First-principles data

At the r2SCAN level, monoclinic Gd₂GeO₅ [P2₁/c, No. 14] shows a shear modulus of 47.6 GPa, a Young's modulus of 125 GPa, a Poisson ratio of 0.32, a density of 7.10 g/cm³, a hydrostatic bulk modulus of 101 GPa and a universal anisotropy index of 1.5. In the lab, Gd2GeO5 (P21/c) shows a density of 7.07 g/cm³.
According to r2SCAN, tetragonal ZrPdPtAu [I4̄m2, No. 119] has a plasma frequency of 4.55 eV, a rms Fermi velocity of 6.48 ×10⁵ m/s, a resistivity times mean free path of 16.1 ×10⁻¹⁶ Ω m², a lowest plasma frequency of 4.37 eV, a highest plasma frequency of 4.90 eV and a resistivity times mean free path along best axis of 13.7 ×10⁻¹⁶ Ω m².
According to r²SCAN+U shifted to the HSE06 gap, monoclinic KUCl₆ [C2, No. 5] has a refractive index at 589 nm (perpendicular to the bc plane) of 1.71, a refractive index at 589 nm (along b) of 1.71 and a refractive index at 589 nm (along c) of 1.72.
At the r2SCAN level, orthorhombic Ag₂Au₃In [Pmmn, No. 59] shows a mean interband ε2 from 800 to 2500 nm of 47.
According to r²SCAN+rVV10, orthorhombic Rb₂S₃ [Cmc2₁, No. 36] has an electron density of states mass of 0.92 m_e, an effective density of conduction states at 300 K of 2.2e+19 per cm³, a distance to the next conduction band of 1.13 eV, a hole mass of 4.5 m_e, a hole density of states mass of 6.2 m_e and an effective density of valence states at 300 K of 3.9e+20 per cm³.
At the r²SCAN+rVV10 level, monoclinic Ni₂CoS₆ [C2/m, No. 12] shows a unscreened plasma energy of free electrons of 2.53 eV, a least unscreened plasma energy over polarisations of 1.61 eV, a lowest plasmon of 22.01 eV, a sunlight absorbed by an opaque piece of 51 %, a daylight through a 10 nm film of 29 % and a width of hyperbolic range of 0.00 eV.
According to r²SCAN+rVV10, rhombohedral Pb₃GeBr₈ [R3̄m, No. 166] has a theoretical least direct gap of 2.32 eV and a theoretical band gap with spin-orbit coupling of 2.12 eV.
According to r2SCAN, tetragonal CoRhSi [P4/nmm, No. 129] has a density of 8.55 g/cm³.
According to r²SCAN+U, hexagonal La₃NpO₆Cl₃ [P6₃/m, No. 176] has a sizes of spin moments (with spin-orbit coupling, Np) of 0.99 μB.
At the r²SCAN+rVV10 level, monoclinic NpSb₃S₆ [P2₁/m, No. 11] shows an electrons per atom (filled shells, Np 6d) of 2.0, an electrons per atom (filled shells, Np 5f) of 4.2, a band centre from the valence band top (filled shells, Np 5f) of -0.46 eV, an electrons per atom (filled shells, Sb 5s) of 1.9, a band centre from the valence band top (filled shells, Sb 5s) of -9.08 eV and an electrons per atom (filled shells, Sb 5p) of 2.4.
According to r2SCAN, rhombohedral Ba₂CaMg₉ [R3̄m, No. 166] has a plasma frequency of 3.60 eV, a rms Fermi velocity of 4.43 ×10⁵ m/s, a resistivity times mean free path of 18.2 ×10⁻¹⁶ Ω m², a lowest plasma frequency of 3.35 eV, a highest plasma frequency of 3.72 eV and a resistivity times mean free path along best axis of 17.7 ×10⁻¹⁶ Ω m².
According to r2SCAN, tetragonal SrMg₂Si [P4/nmm, No. 129] has a states at the Fermi level of 0.14 per eV per atom.
According to r2SCAN, trigonal La₂Cu₄GaAl [P3̄m1, No. 164] has an absorption of a small sphere in water (400 to 700 nm) of 25 μm²/μm³ and an absorption of a small sphere in water (700 to 1350 nm) of 5.0 μm²/μm³.
According to r²SCAN+U, monoclinic CaCo(SO₄)₂ [C2/m, No. 12] has a nearest neighbours (S–O) of 1.46 Å, a nearest neighbours (Co–O) of 2.01 Å and a nearest neighbours (Ca–O) of 2.36 Å.
At the r2SCAN level, tetragonal Ag₄SiO₄ [P4₂/n, No. 86] shows a distance to the next valence band of 0.00 eV.
According to r2SCAN, LaPtSnSi [P21/m] has a mean interband ε2 from 800 to 2500 nm of 20.
According to r2SCAN, cubic CuAlCr₄Se₈ [F4̄3m, No. 216] has an electrons per atom (filled shells, Cu 3d) of 9.7, a band centre from the valence band top (filled shells, Cu 3d) of -1.70 eV, an electrons per atom (filled shells, Al 3p) of 1.6, an electrons per atom (filled shells, Cr 3d) of 4.7, a band centre from the valence band top (filled shells, Cr 3d) of -2.24 eV and an electrons per atom (filled shells, Se 4p) of 4.7.
At the r²SCAN shifted to the HSE06 gap level, triclinic SrCuH₂F₈ [P1̄, No. 2] shows a refractive index at long wavelengths of 1.71, an electronic permittivity of 2.94, a refractive index at 589 nm of 1.81, a birefringence at long wavelengths of 0.141, a birefringence at 589 nm of 0.168 and an onset of direct absorption at 1 per μm of 2.52 eV.
At the r²SCAN+U level, rhombohedral Li₂MgVF₆ [R3, No. 146] shows a site moments (V) of 2.28 μB.
At the r2SCAN level, cubic ScRhCuZn [F4̄3m, No. 216] shows a colour CIELAB (L*) of 72, a colour CIELAB (a*) of 5, a colour CIELAB (b*) of 0.00 and a colour CIELAB (C*) of 5.
According to r2SCAN, orthorhombic Ce₃ZnS₆ [Cmc2₁, No. 36] has a net magnetic moment of 0.2 μB/atom.
At the r²SCAN+rVV10 level, trigonal Rb₃TlAu₆Se₅ [P31m, No. 157] shows a mean Bader basin volume (Rb) of 27.2 Å³, a mean Bader basin volume (Tl) of 36.6 Å³, a mean Bader basin volume (Au) of 30.7 Å³ and a mean Bader basin volume (Se) of 30.2 Å³.
According to r²SCAN+U, tetragonal LaCeAl₂O₆ [P4/mmm, No. 123] has an electron density of states mass of 18 m_e, an effective density of conduction states at 300 K of 1.9e+21 per cm³, a distance to the next conduction band of its spin of 0.00 eV, a distance to the conduction bottom of the other spin of 0.21 eV, a hole mass of 34 m_e and a hole density of states mass of 11 m_e.
At the r²SCAN+rVV10 level, monoclinic SrCaLa₂S₄ [P2/m, No. 10] shows a wavelength (dip in reflectance) of 650 nm and a reflectance (dip in reflectance) of 8 %.
According to r2SCAN, tetragonal Ni₂CoSi [P4/mmm, No. 123] (remark: metallic, and in good metals electrons carry most of the heat) has a bulk over shear modulus of 1.81, a longitudinal sound speed of 7.03 km/s, a transverse sound speed of 3.97 km/s, a mean sound speed of 4.41 km/s, a Debye temperature of 601 K and a minimum lattice thermal conductivity of 1.7 W/(m K).
According to r2SCAN, hexagonal BaRhZn [P6̄m2, No. 187] has a mean interband ε2 from 800 to 2500 nm of 15.
At the r2SCAN level, cubic Mn₃ZnC [Pm3̄m, No. 221] shows a reflectance (450 nm) of 52 %, a reflectance (550 nm) of 47 %, a reflectance (633 nm) of 46 % and a reflectance (650 nm) of 46 %.
According to r2SCAN, monoclinic Ni₆Zn₅Al [P2/m, No. 10] has an interband ε2 (3 eV) of 6.3 and an interband ε2 (5 eV) of 7.2.
According to r²SCAN+U, monoclinic PbCrVO₅ [C2/c, No. 15] has an electron mass (along b) of 1.0 m_e, an electron mass (at 2° from c) of 2.2 m_e and an electron mass (at 2° from the normal to the bc plane) of 4.0 m_e.
According to r2SCAN, 193Ir Mössbauer spectroscopy of cubic V₆IrGe [Pm3̄, No. 200] has an isomer shift against Ir metal (Ir) of 2.44 mm/s and a quadrupole splitting (Ir) of 0.00 mm/s.
According to r2SCAN, orthorhombic La₂MnNiSi₄ [Amm2, No. 38] has a field gradient Vzz (Mn) of -1.02 ×10²¹ V/m², a field gradient's asymmetry (Mn) of 0.42, a quadrupole coupling size (Mn) of 8.13 MHz, a highest NQR line (Mn) of 2.36 MHz, a field gradient Vzz (Ni) of -0.19 ×10²¹ V/m² and a field gradient's asymmetry (Ni) of 0.92.
At the r²SCAN+rVV10 level, C4H5LiO2 [C2/c] shows a mean Bader charge (Li) of 0.90 e, a mean Bader charge (H) of 0.04 e, a mean Bader charge (C) of 0.39 e and a mean Bader charge (O) of -1.35 e.